Calculated properties

a-InGaZnO4 (cooling rate 3 K/ps), O atom (bonded to 2 In and 1 Zn; 3.41 Å from the defect) at an O vacancy (charge 0; the missing O was bonded to 2 Ga and 2 Zn; nearest metals Ga at 1.5 Å, Zn at 1.8 Å, Zn at 1.9 Å, Ga at 2.4 Å and Zn at 3.5 Å) by HSE06 on r²SCAN geometries (remark: such values missed their lab check; a learned potential made the glass) → quadrupole coupling C_Q of ¹⁷O 5.14 MHz